Simulation summary

1. H at the coincidence interface of Rh(111) with Ta-terminated WC-type TaN(0001), most stable site, one solute atom per 1.00 nm², matched at 16:13 surface cells, rotated by 13.9°, TaN strained by 1.5% and 1.5%: r2SCAN (remark: an idealized interface, with no sites tried inside the TaN) shortest H-Ta distance from the solute 1.89 Å, shortest H-Rh distance from the solute 2.47 Å, shortest H-N distance from the solute 2.60 Å, Bader charge of the H solute -0.59 e, Voronoi volume of the H solute 9.8 Å³